- WMoS2Se2 (space group R3m): MACE-MPA-0 (machine-learned potential) (remark: doubtful: it includes the strain energy of another functional's geometry) ΔHf -0.7 eV/atom
- rhombohedral AgAl3Ni (space group No. 160): MACE-MPA-0 (machine-learned potential) ΔHf -0.1 eV/atom